H3PO4 attack on a SiF3-OSi(OH)F2 cluster representing SiO2 with Si–O bond rupture in aqueous medium, 3 extra explicit H2O, [etchant] = 1 M, associative pathway
functional: r²SCAN-D4/SMD//B3LYP-D4
remark: this method missed its lab check
reactant-complex free energy at 25 °C, referenced to the free reactants: -4.0 kJ mol⁻¹
ΔG(INT1, adduct) at 25 °C relative to separated reactants: -18.0 kJ mol⁻¹
relative free energy of TS2 at 25 °C (Si-O bond formation, separated reactants taken as zero): 6.4 kJ mol⁻¹
Gibbs free energy of the second intermediate (adduct) relative to the separated reactants at 25 °C: 6.3 kJ mol⁻¹
G_rel of the 3rd TS (Si–O bond scission with H transfer, T = 25 °C, zero at isolated reactants): 31.6 kJ mol⁻¹
ΔG(separated reactants → product complex) at 25 °C: 15.3 kJ mol⁻¹

gaseous BH2N(CH3)2, 10 Pa diluted in 100 Pa N2
functional: unimolecular rate theory on r²SCAN-D4//PBE0-D3(BJ)
remark: the same calculation in ωB97M-V missed its lab check on main-group rates; faster routes may be missing
upper bound on the total one-step unimolecular decomposition rate constant, as log10(k/s⁻¹), at 100 °C: -25.6
upper bound on the total one-step unimolecular decomposition rate constant, as log10(k/s⁻¹), at 200 °C: -16.0
upper bound on the total one-step unimolecular decomposition rate constant, as log10(k/s⁻¹), at 300 °C: -9.7
upper bound on the total one-step unimolecular decomposition rate constant, as log10(k/s⁻¹), at 400 °C: -5.5
temperature where the upper bound to the summed rate of one-step unimolecular decomposition pathways equals 0.01 s⁻¹: 525 °C

Co_4 cluster on graphene, minimum-energy piled-up or vertical arrangement
functional: r²SCAN+rVV10
shortest Co-Co distance in the cluster: 2.26 angstrom
d_min(C_surf): 2.05 angstrom
sum of the Bader charges of the cluster atoms: 1.03 e
sum of the Hirshfeld spin moments of the cluster atoms: 6.9 μB
E_adh, frozen free-cluster reference (positive = bound): 1.87 eV

am-InGaZnO4, Ga atom (neighbours O at 1.90, 1.91, 1.91 and 2.01 Å; H at 1.73 Å; nearest metal Zn at 3.05 Å; 1.73 Å from the defect) at an O vacancy holding one H (charge +1; as H on metal; the missing O was bonded to 3 In and 1 Ga; nearest metals Ga at 1.9 Å, In at 2.2 Å, In at 2.4 Å, In at 2.6 Å and Ga at 3.6 Å)
functional: HSE06 ΔSCF on r²SCAN geometries
remark: not checked against measurements; a learned potential made the glass; without the cell's charged background, about 0.2 eV higher per unit of positive charge
Ga 2p core-level shift (CLS) from the mean Ga binding energy in the pristine film: 0.53 eV

indium(III) phosphide (InP), In-site W (W_In)
functional: r²SCAN+rVV10
remark: this charge state isn't settled
Bader charge of the W atom in charge state 0: 1.05 e

4H-carborundum, Co interstitial defect (Co_i), global-minimum configuration found for each charge state
functional: DFT (r2SCAN)
remark: not checked against measurements
V_rel (q = -1, EF = VBM): 8.1 Å3
relaxation volume ΔV_rel of the -1 charge state, Fermi energy at the conduction band edge: 7.8 Å3
strain derivative of the defect formation energy, dE_f/dε, for biaxial tension in the (001) plane, q = -1, EF at the VBM: -172 meV/%
first derivative of the defect formation energy with respect to tensile strain, [100] uniaxial stress, q = -1, Fermi level pinned at the top of the valence band: -69 meV/%

Nb in Im-3m, Mg on Nb's site
functional: DFT (r2SCAN)
relaxation volume V_rel calculated with a supercell of 216 lattice sites: 1.7 Å3
separation between the defect atom and its nearest Nb neighbour: 2.93 angstrom
Q_Bader(Mg), defect atom: 1.50 e

elementary step Ta(NH2)I* → Ta(NH2)* + I* on the N-terminated (10-11) surface of ε-phase TaN
functional: RPBE//rev-vdW-DF2
energy barrier for the surface reaction from the adsorbed initial state: 0.39 eV

Ru(0001) with 4.0×10¹⁴ F/cm² on its terrace, etch step *RuF5 + *F → RuF6(g) (the Ru is an adatom, and takes F from the terrace), 1.01 nm² surface cell
functional: r²SCAN+rVV10
remark: the open-shell product is less sure
zero-point vibrational energy correction to the reaction energy, final state the separated products: 0.00 eV

oxidative addition reaction PtCl2(CO)2 + HI → PtHCl2I(CO)2 in the gas phase
functional: transition-state theory with Eckart tunneling on PW6B95-D3(BJ)//ωB97X-D3(BJ)
remark: the same calculation in ωB97M-V missed its lab check on rates; may be far slower at low pressure
log10(k∞/cm³ molecule⁻¹ s⁻¹) at 100 °C: -29.7
log10(k∞/cm³ molecule⁻¹ s⁻¹) at 200 °C: -26.2
log10(k∞/cm³ molecule⁻¹ s⁻¹) at 300 °C: -23.9
log10(k∞/cm³ molecule⁻¹ s⁻¹) at 400 °C: -22.3

amorphous SiO2 with 4.1 OH per nm², reaction O-H* + O-ZnMe* → (O)2Zn* + CH4 (later ligand exchange; following O-H* + ZnMe2 → O-ZnMe* + CH4; the grafted Zn is bonded to one O of the surface), 1.45 nm² cell
functional: transition-state theory on ωB97M-V//r²SCAN+rVV10 with a CCSD(T) cluster correction
remark: r2SCAN+rVV10 missed its lab check on barriers; may be largely strain; one patch of a glass that a learned potential made
log10 of k in 1/s for the activated step at a temperature of 100 °C: -3.9
log10 of k in 1/s for the activated step at a temperature of 200 °C: -0.5
log10 of k in 1/s for the activated step at a temperature of 300 °C: 1.6
log10 of k in 1/s for the activated step at a temperature of 400 °C: 3.2

a-SiC:H with 42 at.% H (modeled as Si40C44H60), reaction Si-H + NH3 → Si-NH2 + H2 of one molecule with one Si-H bond, at one 1.49 Å bond picked as typical, with the attacked Si bonded to 2 H and 2 C, and the leaving H to 1 Si, in the product
functional: r²SCAN+rVV10
remark: the glass is a bond-switching model
Bader charge on the attacked Si atom: 2.84 e
Bader charge of the molecule-derived N: -1.62 e